Compound  Symmetry  System  Functional  Result
Hf2 Te6 Ti1  R-3, No. 148  -  DFT-LDA  density of states within about 0.2 eV of the Fermi energy 0.456 states/eV per atom
Cu1 Pd2 Ti1  I4/mmm, No. 139  -  optB88-vdW  density of states within about 0.2 eV of the Fermi energy 0.520 states/eV per atom; mean Fermi velocity ⟨v<sub>F</sub>⟩ 3.893 10⁵ m/s
Ti2NbCuAl4  Pmmm  -  HSE  density of states within about 0.2 eV of the Fermi energy 0.308 states/eV per atom
Ag1 Au1 Ba2 Sb2  P-6m2, No. 187  -  TASK  density of states within about 0.2 eV of the Fermi energy 0.018 states/eV per atom
Cu1 In1 Sc1 Y1  F-43m, No. 216  -  r²SCAN  density of states within about 0.2 eV of the Fermi energy 0.671 states/eV per atom; mean Fermi velocity ⟨v<sub>F</sub>⟩ 3.058 10⁵ m/s; free-carrier plasma energy averaged over all directions 3.042 eV; direction-averaged resistivity scaling figure of merit (ρ<sub>0λ</sub>) 19.60 10⁻¹⁶ Ω m²
Ca4AuCu  I422  +1% biaxial strain in the (001) plane  r²SCAN  density of states within about 0.2 eV of the Fermi energy 0.688 states/eV per atom; strain-induced change in total energy 1.323 meV per atom; mean biaxial stress (tension positive) 0.688 GPa
Ba1 Cu1 P1  P6<sub>3</sub>/mmc, No. 194  -  WC  density of states within about 0.2 eV of the Fermi energy 0.147 states/eV per atom
LaCoIn5  P4/mmm  -  PBEsol+SOC  density of states within about 0.2 eV of the Fermi energy 0.402 states/eV per atom
Cd1 Ge1 N2  R-3m, No. 166  -  DFT-LDA  density of states within about 0.2 eV of the Fermi energy 0.177 states/eV per atom; mean Fermi velocity ⟨v<sub>F</sub>⟩ 2.727 10⁵ m/s; C<sub>11</sub> 105.9 GPa; C<sub>12</sub> 59.04 GPa; C<sub>13</sub> 81.20 GPa; C<sub>33</sub> 272.0 GPa
Ge2 La1 Ni1 Zn1  I-4m2, No. 119  on the lattice of LaPdZnGe2  AM05  density of states within about 0.2 eV of the Fermi energy 0.301 states/eV per atom
Al1 O4 Pt1  Cmmm, No. 65  -  GGA-PBEsol  density of states within about 0.2 eV of the Fermi energy 0.419 states/eV per atom; Voigt–Reuss–Hill shear modulus 106.6 GPa; VRH-averaged elastic modulus E 277.0 GPa; free-carrier plasma energy averaged over all directions 2.933 eV; direction-averaged resistivity scaling figure of merit (ρ<sub>0λ</sub>) 16.63 10⁻¹⁶ Ω m²; polycrystalline Poisson's ratio ν (Hill average) 0.299
As3 In4 N1  Amm2, No. 38  -0.75% biaxial strain in the (001) plane  v2-sregTM  density of states within about 0.2 eV of the Fermi energy 0.145 states/eV per atom
Ga1 Mg1 Ru1  Pmmm, No. 47  +0.8% biaxial strain in the (100) plane  HISS  density of states within about 0.2 eV of the Fermi energy 0.298 states/eV per atom; mean Fermi velocity ⟨v<sub>F</sub>⟩ 7.718 10⁵ m/s; strain-induced change in total energy 1.405 meV per atom; mean biaxial stress (tension positive) 1.512 GPa
Ba1 Cd4 La1  F-43m, No. 216  on the lattice of BaMg4La  r²SCAN  density of states within about 0.2 eV of the Fermi energy 0.737 states/eV per atom; free-carrier plasma energy averaged over all directions 3.739 eV; direction-averaged resistivity scaling figure of merit (ρ<sub>0λ</sub>) 18.44 10⁻¹⁶ Ω m²
Ge2 Y3  R-3m, No. 166  -  optB88-vdW  density of states within about 0.2 eV of the Fermi energy 1.368 states/eV per atom
Hf2NbAs  P4/mmm  -  rSCAN  density of states within about 0.2 eV of the Fermi energy 0.518 states/eV per atom; mean Fermi velocity ⟨v<sub>F</sub>⟩ 4.429 10⁵ m/s
C1 Ga1 Mo2  C2/m, No. 12  -  HSE  density of states within about 0.2 eV of the Fermi energy 0.689 states/eV per atom; mean Fermi velocity ⟨v<sub>F</sub>⟩ 4.079 10⁵ m/s
Ir1 Mo1 Ru5 W1  Amm2, No. 38  -  DFT-LDA  density of states within about 0.2 eV of the Fermi energy 0.865 states/eV per atom
Nb2 S1  P4/nmm, No. 129  +2% uniaxial strain along [110]  DFT-LDA  density of states within about 0.2 eV of the Fermi energy 0.656 states/eV per atom; strain-induced change in total energy 5.176 meV per atom; stress along the uniaxial loading direction (positive for tension) 5.078 GPa
Lu1 Zn6 Zr1  P-6m2, No. 187  -  GGA-PBEsol  density of states within about 0.2 eV of the Fermi energy 0.394 states/eV per atom
Ag2 In1  R3m, No. 160  -  HSE  density of states within about 0.2 eV of the Fermi energy 0.261 states/eV per atom
Mo4 Nb2 W3  P-3m1, No. 164  -1% biaxial strain in the (0001) plane  HSE  density of states within about 0.2 eV of the Fermi energy 0.306 states/eV per atom; strain-induced change in total energy 4.297 meV per atom; mean biaxial stress (tension positive) -4.212 GPa
C2 Ge1 Si5  Amm2, No. 38  on the lattice of SnSi5C2  GGA-PBEsol  density of states within about 0.2 eV of the Fermi energy 0.217 states/eV per atom
Au1 Ga2 In1  P4/mmm, No. 123  on the lattice of AuInSn2  HSE  density of states within about 0.2 eV of the Fermi energy 0.385 states/eV per atom